First-principles data

CaPd4In2Ga in R-3m was studied in DFT-r2SCAN, where its V<sub>zz</sub>(Ca) equals -1.24 ×10²¹ V/m², its electric field gradient asymmetry η at the calcium nucleus equals 0.00, its magnitude of e²qQ/h at the Ca site equals 1.23 MHz, its maximum calcium nuclear quadrupole resonance (NQR) frequency equals 0.263 MHz, its V<sub>zz</sub>(In) equals 10.3 ×10²¹ V/m² and its electric field gradient asymmetry η at the indium nucleus equals 0.00.
Within DFT-r2SCAN, tetragonal Fe<sub>7</sub>Zn in I4/mmm is found to have a number of 3d electrons per iron atom in filled states of 6.8, a band center ε_3d − E<sub>F</sub> of occupied Fe states of -2.40 eV, a number of 3d electrons per zinc atom in filled states of 9.9 and a band center ε_3d − E<sub>F</sub> of occupied Zn states of -7.39 eV.
Within DFT-r2SCAN, triclinic HfPd<sub>4</sub>Au<sub>5</sub> in P-1 is found to have a DOS at the Fermi level of 0.34 per eV per atom.
tetragonal Ca<sub>2</sub>AsH in P4/nmm was studied in DFT-r2SCAN, where its formation energy per atom equals -1.12 eV per atom.
Within DFT-r2SCAN, tetragonal LaNbPO in P4/nmm is found to have a magnitude of e²qQ/h at the O site of 0.670 MHz and a maximum oxygen nuclear quadrupole resonance (NQR) frequency of 0.201 MHz.
rhombohedral InTiS<sub>2</sub> in R-3m was studied in DFT-r2SCAN, where its L* equals 78, its colour parameter a* equals -2, its CIELAB yellow-blue coordinate b* equals 9 and its chroma in the CIE L*a*b* colour space equals 9.
Within DFT-r2SCAN, tetragonal Nb<sub>4</sub>CuP in P4/mcc is found to have a K<sub>0</sub> of 198 GPa.
Within r²SCAN+rVV10 shifted to the HSE06 gap, monoclinic C<sub>4</sub>H<sub>5</sub>FO<sub>2</sub> in P2<sub>1</sub>/c is found to have a n(0) of 1.63, a high-frequency dielectric constant ε<sub>∞</sub> of 2.67, a refractive index n (λ = 589 nm) of 1.67, a static electronic birefringence of 0.107, a birefringence (λ = 589 nm) of 0.116 and an Abbe coefficient of 25.
Within DFT-r2SCAN, orthorhombic NiIn<sub>3</sub> in Cmcm is found to have a V<sub>zz</sub>(Ni) of -1.29 ×10²¹ V/m², an electric field gradient asymmetry η at the nickel nucleus of 0.49, a magnitude of e²qQ/h at the Ni site of 5.05 MHz and a maximum nickel nuclear quadrupole resonance (NQR) frequency of 2.62 MHz.
Within r²SCAN+rVV10, monoclinic Ba<sub>4</sub>PSe<sub>2</sub>Cl in P2/m is found to have a m*<sub>DOS</sub> (electrons) of 0.54 m_e, a N<sub>C</sub> (300 K) of 1e+19 cm⁻³, a gap to the next-higher conduction band of 0.00 eV, an effective hole mass of 0.76 m_e, a hole DOS effective mass of 1.0 m_e and an effective valence band density of states (300 K) of 2.6e+19 cm⁻³.
monoclinic Fr<sub>2</sub>GeSe<sub>3</sub> in C2/m was studied in r²SCAN+rVV10, where its distance between the nearest germanium and selenium atoms equals 2.30 angstrom and its distance between the nearest francium and selenium atoms equals 3.59 angstrom.
triclinic C<sub>16</sub>H<sub>12</sub>BrMnN<sub>2</sub>O<sub>3</sub>S in P-1 was studied in DFT-HSE06, where its calculated lowest direct bandgap equals 2.36 eV and its calculated band gap including spin-orbit coupling equals 2.36 eV.
Within DFT-r2SCAN, hexagonal BaAg<sub>5</sub> in P6/mmm is found to have a ρλ product along the least favorable axis of 21.5 ×10⁻¹⁶ Ω m².
tetragonal YSc<sub>2</sub>GeC in P4/mmm was studied in DFT-r2SCAN, where its C<sub>11</sub> equals 239 GPa, its C<sub>12</sub> equals 44.3 GPa, its C<sub>13</sub> equals 32.7 GPa, its C<sub>33</sub> equals 218 GPa, its C<sub>44</sub> equals 62.9 GPa and its C<sub>66</sub> equals 84.3 GPa.
Within DFT-r2SCAN, IrZnSn4 in C2/m is found to have a DOS at the Fermi level of 0.42 per eV per atom.
rhombohedral Sr<sub>2</sub>PAt in R-3m was studied in r²SCAN+rVV10 shifted to the HSE06 gap, where its calculated excess of the optical onset over the energy gap equals 0.10 eV, its optical absorption edge at 10 μm⁻¹ (direct transitions only) equals 2.81 eV, its α<sub>dir</sub>(589 nm) equals 0.00 per μm and its ideal PCE at 0.5 μm absorber thickness (direct transitions only) equals 12.7 %.